DFT results

Calculations on monoclinic GeSi5N8 [#6] with HSE06@PBE yield a calculated bandgap energy of 5.63 eV.
Calculations on monoclinic Cd3ZnSe4 [#4] with HSE06@PBE yield a calculated bandgap energy of 1.54 eV.
Calculations on monoclinic Pb2P2S7 [#5] (uniaxial strain ∥ [001]: +1%) with HSE06@PBE yield a calculated bandgap energy of 2.39 eV.
With LDA (VWN), we obtain for GeBi2Sb2Te7 [P3m1] a calculated bandgap energy of 0.22 eV.
Calculations on rhombohedral Mg2AsBr [#160] with DFT (PBE) yield a calculated bandgap energy of 0.16 eV.
Calculations on monoclinic VW2CN2 [#8] with DFT (r2SCAN) yield a calculated bandgap energy of 0.00 eV.
In the lab, ZnTe (zincblende, F-43m) shows a band gap of 2.3 eV. Calculations on hexagonal ZnTe [#180] with GW (G0W0 from PBE) yield a calculated bandgap energy of 1.17 eV.
Calculations on monoclinic LaNbS4 [#8] (at 0.5 GPa) with PBE+D3(BJ) yield a calculated bandgap energy of 0.00 eV.
Experimentally, Mg0.5Zn0.5O (alloy) has a band gap of 4.5 eV (film). Calculations on trigonal MgZnO2 [#156] with B3LYP yield a calculated bandgap energy of 3.75 eV.
With revPBE, we obtain for rhombohedral PdIr [#166] (+2.4% (0001) biaxial strain) a calculated bandgap energy of 0.00 eV.
Calculations on orthorhombic Pb2TiSnO6 [#25] (-0.75% (001) biaxial strain) with DFT (PBE) yield a calculated bandgap energy of 2.20 eV.
Calculations on a sheet of ZrS2 (on the lattice of PtS2) with DFT (PBEsol) yield a calculated bandgap energy of 0.66 eV.